Computed values

When the point defect Cs_K in cubic K-Pt compound K2Pt [Fm-3m, cubic] (substituted fraction x = 1/16) is calculated with r2SCAN+D3(BJ)+SOC, the substitution energy E_sub is -0.09 eV.
When the point defect He_i⁰ in tetragonal Cr-Pd-Au compound CrPd9Au2 [P4/mmm, tetragonal] (relative to the pure elements, supercell of 24 atoms) is calculated with SevenNet-l3i5 (machine-learned potential) (remark: not the ground state), the energy of formation is 1.89 eV.
When a sheet of trigonal Hf3S5Te [P31m, trigonal] (layer count 1) is calculated with r2SCAN meta-GGA (remark: doubtful: it includes the strain energy of another functional's geometry), the formation enthalpy is -1.68 eV/atom.
We ran GGA-PBEsol on monoclinic YAgSn2S4 (yttrium silver tin sulfide) [P2/m, monoclinic] and found that its compression modulus is 70 GPa.